rev-vdW-DF2 predicts that ScGe2InTe5 in P3m1 has a heat of formation of -0.43 eV atom⁻¹.